First-principles data

According to r2SCAN, MgZr4Pd5 (P4/mmm) has a density of states at the Fermi level of 0.89 per eV per atom.
At the r2SCAN+U+rVV10 level, CsNaMnCl4 (P2_1/m) shows a CBM effective mass of 0.58 m₀.
According to r2SCAN, Sc6RhIn3 (P2_1/m) has a formation energy from the elements of -0.5 eV per atom.
At the r2SCAN level, Ca4TlPb3 (P4/mmm) shows a maximum ρλ over the transport axes of 30.7 ×10⁻¹⁶ Ω m².